compound, case, functional, r(Pt-Cl) (center to ligand) [angstrom], r(Pt-N) (center to ligand) [angstrom], Cl–Pt–Cl angle [°], minimum Cl-Pt-N angle [°], largest ∠Cl–Pt–N [°], N–Pt–N angle [°]
gaseous PtCl2(tmeda), name: dichloro(tetramethylethylenediamine)platinum, ωB97X-D3(BJ), 2.283, 2.105, 92, 91, 176, 86